SevenNet-l3i5 (machine-learned potential) gives the (11-20) surface of Ni7Cu2 (space group P-31m) (6.4 Å film) a specific surface energy of 2.1 J m-2.